LDA run on trirutile-type Bi2MgO6, Cr substituting for Bi (Cr_Bi), 1 in 8 finished: net spin magnetic moment per cell = 0.926 Bohr magnetons, largest on-site spin moment = 0.905 Bohr magnetons